Calculated properties

| compound | space group | theory | calculated least direct gap [eV] |
|---|---|---|---|
| monoclinic HgCdAsBr | P2/m, monoclinic | hybrid DFT (HSE06) | 1.86 |